Computed values

Q: What does HSE06 give for O-deficient site (V_O) with added H close to the a-HfO2/a-InGaZnO4 interface (1.0 angstroms inside the InGaZnO4 (amorphous) from interface 1) (remark: one site in one model)?
A: The total spin magnetization in charge state -1 is 0.00 Bohr magnetons, the minimum bond length at the H atom (H–Zn bond), charge state -1 is 1.784 Å and the net atomic charge on the H atom from IAO population analysis, charge state -1 is -0.31 e.

Q: What does HSE06 give for Te-substitutional N in freestanding ML 2H-MoTe2 (remark: such sites, shapes and spins missed their lab check)?
A: The total magnetic moment (spin only) in charge state -1 is 0.0 Bohr magnetons, the nearest-neighbor N–Mo distance in charge state -1 is 1.98 Å and the atomic charge of N by Bader partitioning, total charge -1 is -1.24 e.

Task: estimate the HSE06 result for N substitutional at the Se site of freestanding single-layer GaSe (remark: such sites, shapes and spins missed their lab check).
Answer: total magnetic moment (spin only) in charge state +1 0.0 Bohr magnetons, nearest-neighbor N–Ga distance in charge state +1 1.91 Å, atomic charge of N by Bader partitioning, total charge +1 -1.42 e, total magnetic moment (spin only) in charge state 0 1 Bohr magnetons, nearest-neighbor N–Ga distance in charge state 0 1.94 Å and atomic charge of N by Bader partitioning, total charge 0 -1.34 e

Q: What does HSE06 give for an O vacancy near the interface of amorphous Al2O3 on amorphous InGa3Zn2O8 (3.2 Å into the amorphous Al2O3 from interface 1, at a site bonded to 4 Al) (remark: one site in one model)?
A: The total spin magnetization in charge state +1 is 1 Bohr magnetons, the shortest distance between Al atoms on opposite sides of the vacancy, charge state +1 is 2.77 Å and the highest Hirshfeld atomic spin density, on Al, q = +1 is 0.24 Bohr magnetons.

Q: What does HSE06 give for interstitial H near the interface of SiO2 on Si(001) under 1.5% biaxial compression (depth 8.3 Å in Si (interface 1), bonded to 2 Si in charge state +1 and to 1 Si in charge state -1) (remark: one site in one model)?
A: The total spin magnetization in charge state 0 is 1 Bohr magnetons, the minimum bond length at the H atom (H–Si bond), charge state 0 is 1.617 Å, the net atomic charge on the H atom from IAO population analysis, charge state 0 is -0.11 e and the highest Hirshfeld atomic spin density, on Si, q = 0 is 0.19 Bohr magnetons.

Task: estimate the HSE06 result for an O vacancy near the interface of nitrided SiO2 on the polar faces of 4H-SiC (5.4 Å into the amorphous SiO2 from interface 2, the C face, (000-1), of 4H-SiC against nitrided SiO2, at a site bonded to 2 Si) (remark: one site in one model).
Answer: total spin magnetization in charge state +1 1 Bohr magnetons, shortest distance between Si atoms on opposite sides of the vacancy, charge state +1 3.89 Å and highest Hirshfeld atomic spin density, on Si, q = +1 0.68 Bohr magnetons

Task: estimate the HSE06 result for Sn on S's site in free-standing monolayer 2H-WS2 (remark: such sites, shapes and spins missed their lab check).
Answer: total magnetic moment (spin only) in charge state +1 1 Bohr magnetons, nearest-neighbor Sn–W distance in charge state +1 3.06 Å, atomic charge of Sn by Bader partitioning, total charge +1 0.68 e, total magnetic moment (spin only) in charge state 0 2 Bohr magnetons, nearest-neighbor Sn–W distance in charge state 0 2.98 Å and atomic charge of Sn by Bader partitioning, total charge 0 0.53 e

Q: What does HSE06 give for O vacancy close to the Si(001)/Al2O3 interface (Si(001)/a-Al2O3, lower interface (#2), 3.8 Å into the Al2O3, bonded to 3 Al) (remark: one site in one model)?
A: The total spin magnetization in charge state 0 is 0.00 Bohr magnetons and the shortest distance between Al atoms on opposite sides of the vacancy, charge state 0 is 2.66 Å.

Task: estimate the HSE06 result for a vacancy of Pt in free-standing monolayer 1T-PtS2 (remark: the spin is unsure; may be a broken-symmetry spin state; such sites, shapes and spins missed their lab check).
Answer: total magnetic moment (spin only) in charge state +2 0.0 Bohr magnetons

Q: What does HSE06 give for O_i near the o-HfO2(100)/a-SiO2 interface (1.3 Å into the amorphous SiO2 from interface 1, bonded to 1 O + 1 Si at charge 0, bonded to 1 Hf + 1 Si at charge -2) (remark: one site in one model)?
A: The total spin magnetization in charge state -2 is 0.00 Bohr magnetons, the minimum bond length at the O atom (O–Si bond), charge state -2 is 1.592 Å and the net atomic charge on the O atom from IAO population analysis, charge state -2 is -0.89 e.

Task: estimate the HSE06 result for a threefold-coordinated Ga atom with one dangling bond and three N neighbours, near the interface between Al2SiO5 and GaN(0001) (0.8 Å deep in GaN, interface 1, Ga-face (0001) GaN/Al2SiO5) (remark: one site in one model).
Answer: total spin magnetization in charge state +1 0.00 Bohr magnetons, minimum bond length at the Ga atom (Ga–N bond), charge state +1 1.87 Å and net atomic charge on the Ga atom from IAO population analysis, charge state +1 0.95 e

Task: estimate the HSE06 result for near-interface N_O with added F in a-SiO2/a-InGaZnO4 (model 2) (6.4 angstroms inside the InGaZnO4 (amorphous) from interface 1) (remark: one site in one model).
Answer: total spin magnetization in charge state +3 1 Bohr magnetons and highest Hirshfeld atomic spin density, on N, q = +3 0.48 Bohr magnetons

Q: What does HSE06 give for interstitial H near the interface of HfO2/SiO2 on Si(110) (1.7 Å into the amorphous HfO2 from interface 3, the second interface of SiO2 with HfO2, bonded to 1 O at charge +1, bonded to 2 Hf at charge -1) (remark: one site in one model)?
A: The total spin magnetization in charge state +1 is 0.00 Bohr magnetons, the minimum bond length at the H atom (H–O bond), charge state +1 is 0.961 Å and the net atomic charge on the H atom from IAO population analysis, charge state +1 is 0.40 e.

Q: What does HSE06 give for H_i near the a-Al2O3/a-InGaZn4O7 interface (depth of 2.1 Å in amorphous InGaZn4O7 from interface 2, 1 O neighbor(s) in charge state +1, 1 O neighbor(s) in charge state -1) (remark: one site in one model)?
A: The total spin magnetization in charge state +1 is 0.00 Bohr magnetons, the minimum bond length at the H atom (H–O bond), charge state +1 is 0.964 Å and the net atomic charge on the H atom from IAO population analysis, charge state +1 is 0.35 e.

Q: What does HSE06 give for a Si dangling bond (backed by two N and one O) with Sb in place of the Si near the interface of SiO2 on Si3N4 (0.7 angstroms inside the Si3N4 (amorphous) from interface 2) (remark: one site in one model)?
A: The total spin magnetization in charge state -2 is 0.00 Bohr magnetons, the minimum bond length at the Sb atom (Sb–N bond), charge state -2 is 1.973 Å and the net atomic charge on the Sb atom from IAO population analysis, charge state -2 is 0.70 e.

Q: What does HSE06 give for near-interfacial V_O defect containing 2 added H atoms, a-HfO2 on a-InGa3Zn2O8 (0.1 angstroms inside the HfO2 (amorphous) from interface 2) (remark: one site in one model; the passivant doesn't stay bonded at the defect)?
A: The total spin magnetization in charge state +4 is 0.00 Bohr magnetons.

Q: What does HSE06 give for O-deficient site (V_O) with added N close to the a-Al2O3/a-InGaZnO4 interface (1.4 angstroms inside the Al2O3 (amorphous) from interface 2) (remark: one site in one model)?
A: The total spin magnetization in charge state +2 is 1 Bohr magnetons, the minimum bond length at the N atom (N–O bond), charge state +2 is 1.39 Å, the net atomic charge on the N atom from IAO population analysis, charge state +2 is -0.41 e and the highest Hirshfeld atomic spin density, on N, q = +2 is 0.56 Bohr magnetons.

Q: What does HSE06 give for an As dangling bond (backed by one As, one Ga and one In) with added F near the interface of Al2O3 on As-terminated In0.5Ga0.5As(001) (0.9 Å into the In0.5Ga0.5As from interface 1, the upper As-terminated (001) face of In0.5Ga0.5As against Al2O3) (remark: one site in one model; the passivant doesn't stay bonded at the defect; the defect moves or rebonds away from this site)?
A: The total spin magnetization in charge state -2 is 0.00 Bohr magnetons, the minimum bond length at the F atom (F–Al bond), charge state -2 is 1.678 Å and the net atomic charge on the F atom from IAO population analysis, charge state -2 is -0.57 e.

Q: What does HSE06-D3(BJ) on r2SCAN+rVV10 geometries give for one argon atom on suspended graphene containing a single carbon vacancy (at the transition state for permeation)?
A: The total magnetization is 2 Bohr magnetons.

Task: estimate the r2SCAN+rVV10 result for the system of one Ne atom and a single unsupported 1H-MoS2 sheet without defects (at the transition state for permeation).
Answer: total magnetization 0.00 Bohr magnetons

Q: What does HSE06 give for interstitial H near the interface of Hf0.5Zr0.5O2/SiO2 on Si(001) (1.4 Å into the amorphous Hf0.5Zr0.5O2 from interface 3, the second interface of SiO2 with Hf0.5Zr0.5O2, bonded to 1 O at charge +1, bonded to 1 Hf + 1 Zr at charge -1) (remark: one site in one model)?
A: The total spin magnetization in charge state +1 is 0.00 Bohr magnetons, the minimum bond length at the H atom (H–O bond), charge state +1 is 0.976 Å and the net atomic charge on the H atom from IAO population analysis, charge state +1 is 0.39 e.

Task: estimate the r2SCAN+rVV10 result for one H2O molecule on free-standing pristine monolayer 1H-MoS2 (in the van der Waals well).
Answer: total magnetization 0.00 Bohr magnetons

Task: estimate the HSE06 result for free-standing hexagonal BN monolayer with one N atom replaced by Ga (remark: such sites, shapes and spins missed their lab check).
Answer: total magnetic moment (spin only) in charge state -1 1 Bohr magnetons, nearest-neighbor Ga–B distance in charge state -1 2.07 Å and atomic charge of Ga by Bader partitioning, total charge -1 0.08 e

Q: What does HSE06 give for Ti_Pt defect in a free-standing 1T-PtSe2 monolayer (remark: such sites, shapes and spins missed their lab check)?
A: The total magnetic moment (spin only) in charge state -1 is 1 Bohr magnetons.